Compound & Space group & Case & Method & Remark & Result & measured \\
\hline
Ru3WO8 & Immm & - & DFT (PBEsol) & without LO-TO splitting & highest-frequency Γ mode without LO–TO splitting 776 cm^-1 & - \\
rock-salt PbSe & Fm$\bar{3}$m & +2.4% biaxial strain in the (110) plane, other dimensions held & PET-OMAD-S (machine-learned potential) & without LO-TO splitting & highest-frequency Γ mode without LO–TO splitting 35 cm^-1 & unstrained PbSe (Fm-3m): zone-centre TO phonon 44 cm⁻¹ (300 K) \\
Ta$_{2}$Ni$_{3}$Rh & R$\bar{3}$m & - & hybrid DFT (HSE06) & - & elastic constant C$_{44}$ 100.5 GPa; polycrystalline Poisson's ratio ν (Hill average) 0.332; polycrystalline longitudinal sound velocity 5.271 km s⁻¹; transverse acoustic velocity v$_{T}$ in polycrystalline form 2.642 km s⁻¹; Debye temperature derived from elastic moduli 372.6 K & - \\
YMn2GeSi & No. 107 & - & HSE12s & - & net magnetic moment μ 1.62 Bohr magnetons per atom & - \\
Co2SbAsS2 & P21 & +3% uniaxial strain along [001] & PET-OMat-S+D3(BJ) (machine-learned potential) & - & lowest zone-centre optic mode frequency (negative when imaginary) 117.0 cm^-1 & - \\
BaSrAl$_{2}$Ga$_{2}$O$_{8}$ & P$\bar{3}$ & +0.5% biaxial strain in the (0001) plane & r2SCAN+SOC & - & ΔE vs. the undeformed cell 0.509 meV/atom; mean in-plane normal stress in the tension-positive convention 1.159 GPa & - \\
Sc$_{3}$GaN$_{4}$ & Pmmn & - & hybrid DFT (HSE06) & - & calculated lowest direct band-gap energy E$_{dir}$ 1.536 eV & - \\
Ba$_{2}$CaO$_{3}$ & Immm & - & DFT-LDA & - & cell volume per atom 17.9 Å³ per atom & - \\
Ti$_{2}$MoAl$_{5}$ & I4/mmm & - & SCAN+rVV10 & - & calculated VBM–CBM gap 0.00 eV & - \\
double perovskite Ba$_{2}$FeWO$_{6}$ & Fm$\bar{3}$m & - & DFT (PBEsol) & - & net magnetic moment μ 0.40 Bohr magnetons per atom & - \\
Hg2Ge2P3Sb & C2 & - & DFT (PBEsol) & without LO-TO splitting & highest-frequency Γ mode without LO–TO splitting 357 cm^-1 & - \\
Cs$_{5}$H$_{3}$F$_{2}$ & C2/m & -2.4% biaxial strain in the (001) plane & DFT (r2SCAN) & - & static dielectric constant 8.3 & - \\
Ba$_{3}$Sc$_{4}$O$_{9}$ & R$\bar{3}$ & - & DFT (PBEsol) & - & calculated VBM–CBM gap 3.63 eV & - \\
Y$_{2}$Cl$_{2}$I$_{3}$Br & P1 & - & rVV10 & - & cell volume per atom 38.1 Å³ per atom & - \\
Ni3In & P63/mmc & -1.6% uniaxial strain along [1-100] & DFT-LDA & - & net magnetic moment μ 0.12 Bohr magnetons per atom & - \\
Pd2AuIn & P4/mmm & - & MACE-MPA-0 (machine-learned potential) & - & ΔH$_{f}$ -0.43 eV per atom & - \\
RbK2Cu3AsP & R3m & - & DFT-LDA & - & cell volume per atom 22.3 Å³ per atom & - \\
HfSeH$_{2}$ & R$\bar{3}$m & - & rev-vdW-DF2 & - & ΔH$_{f}$ -0.77 eV per atom & - \\
Bi2AsSe & C2/m & - & DFT (PBEsol) & - & cell volume per atom 26.8 Å³ per atom & - \\
CsRbBi$_{2}$S$_{4}$ & C2 & - & hybrid DFT (HSE06) & - & cell volume per atom 36.8 Å³ per atom & - \\
Sr$_{4}$MgO$_{5}$ & I4/mmm & - & hybrid DFT (HSE06) & - & calculated VBM–CBM gap 4.64 eV & - \\
YScS$_{3}$ & C2/m & - & r2SCAN+rVV10 & - & cell volume per atom 23.3 Å³ per atom & - \\
Ir$_{3}$Zn & Pmmm & - & hybrid DFT (HSE06) & without LO-TO splitting & highest-frequency Γ mode without LO–TO splitting 210 cm^-1 & - \\
AgCuHgSnS4 & I-4 & - & DFT (PBEsol) & - & Hill shear modulus 19.66 GPa; polycrystalline Young's modulus (Hill) 53.80 GPa; elastic constant C$_{11}$ 84.67 GPa; elastic constant C$_{12}$ 61.87 GPa; elastic constant C$_{13}$ 60.03 GPa; elastic constant C$_{33}$ 80.91 GPa & - \\
ZrTi$_{3}$O$_{2}$S$_{2}$ & P3m1 & on the lattice of ZrTi3C2S2 & DFT (r2SCAN) & - & density of electronic states g(E) within roughly 0.2 eV on either side of the Fermi level 0.675 states/eV per atom & - \\
YAuInAl$_{4}$ & P4/mmm & - & AM05 & - & density of electronic states g(E) within roughly 0.2 eV on either side of the Fermi level 0.340 states/eV per atom & - \\
SrTiO$_{3}$ & R$\bar{3}$ & - & hybrid DFT (HSE06) & - & calculated VBM–CBM gap 5.40 eV & SrTiO3 (perovskite): band gap 3.2 eV (n-type anode, band-gap light photon energy) \\
Ba$_{2}$Al$_{4}$Si$_{3}$Ge & P$\bar{4}$m2 & - & HISS+SOC & - & calculated VBM–CBM gap 0.00 eV & - \\
AgSn$_{2}$ & Fm$\bar{3}$m & - & DFT (PBEsol) & doubtful & density of electronic states g(E) within roughly 0.2 eV on either side of the Fermi level 0.525 states/eV per atom; average Fermi velocity 10.44 10⁵ m/s & - \\
Pb$_{3}$SnSTe$_{3}$ & R3m & - & PBE0 & - & cell volume per atom 32.0 Å³ per atom & - \\
MgGa$_{2}$SiN$_{4}$ & I$\bar{4}$2m & +3% biaxial strain in the (001) plane, other dimensions held & GW (G0W0@r2SCAN) & - & calculated lowest direct band-gap energy E$_{dir}$ 4.080 eV & - \\
Rb$_{2}$AsOF$_{5}$ & I4mm & +0.5% biaxial strain in the (110) plane & DFT (r2SCAN) & - & lowest zone-centre optic mode frequency (negative when imaginary) 58.41 cm^-1; ⟨ε$_{∞}$⟩ 2.038; long-wavelength index of refraction (isotropic average) 1.427 & - \\